Computed values

According to LDA, CoGa2Se4 (I-42m) (+1.5% biaxial strain in the (001) plane) (remark: doubtful: the gap is so narrow that the bands may be crossed or inverted) has a calculated electronic band gap of 0.06 eV.
At the HISS level, HfZr₂Cu (P4/mmm, no. 123) (at the lattice parameters of HfZr₂Ag) shows a calculated electronic band gap of 0.00 eV.
According to HSE06, Ba₄Si₃O₁₀ (I4/mmm, no. 139) has a calculated electronic band gap of 4.01 eV.
At the PBEsol level, ordered SrLaAgSe₂.₅S₀.₅ (C2/m, no. 12) shows a calculated electronic band gap of 0.90 eV.
According to mBEEF, ZnPtSb (F-43m, no. 216) has a calculated electronic band gap of 0.00 eV.
At the PBEsol level, Ca₂ScO₃Cl (P4/nmm, no. 129) shows a calculated electronic band gap of 3.83 eV.
According to HSE06, B₄PAsSb₂ (R3m, no. 160) (uniaxially strained by +1% along [11-20], zero transverse strain) has a calculated electronic band gap of 1.04 eV.
At the PBEsol level, TaNb₂MoCo₂ (Fmm2, no. 42) shows a calculated electronic band gap of 0.00 eV.